First-principles data

a-InGaZnO4, O atom (bonded to 1 In, 1 Ga and 2 Zn; 3.34 Å from the defect) at an O vacancy (charge +2; the missing O was bonded to 2 In and 1 Ga; nearest metals Ga at 2.4 Å, In at 2.5 Å, In at 2.5 Å, Ga at 3.0 Å and Zn at 3.1 Å) / LAK on r2SCAN geometries (remark: such values missed their lab check; a learned potential made the glass) / ¹⁷O NMR quadrupolar coupling parameter C_Q -1.83 MHz